DFT results

With PBEsol on r2SCAN geometries, we obtain for Pt diffusion by exchange with a vacancy in AlTi$_{2}$C (P6$_{3}$/mmc) (occupying the Al lattice site, associated with a missing Al atom) (remark: not checked against measurements) a solute-vacancy binding energy (positive if they attract) of 0.23 eV.
With r²SCAN, we obtain for Au diffusion by exchange with a vacancy in Al$_{3}$Ru$_{2}$ (I4/mmm) (starting from an Au_Al–V_Al pair, whose minimum-energy arrangement puts Au on the Ru sublattice) (remark: not checked against measurements; the host rearranges differently round the pair and the lone vacancy) a solute-vacancy binding energy (positive if they attract) of 0.47 eV.